First-principles data

amorphous Zr59Ni41 by r2SCAN (remark: a learned potential made the glass; the density missed its lab check) => Young's modulus 67.136 GPa, mean coordination by solid-angle shells 12.213, mean bond length by solid-angle shells 2.937 Å
a-Fe₃P by r2SCAN (remark: a learned potential made the glass) => Young's modulus 129.356 GPa
a-Zr-Mo-Si (19 at.% Mo and 10 at.% Si, balance Zr) by r2SCAN (remark: a learned potential made the glass) => Young's modulus 76.277 GPa
a-Fe-Co-B (31 at.% Co and 23 at.% B, balance Fe) by r2SCAN (remark: a learned potential made the glass) => Young's modulus 169.406 GPa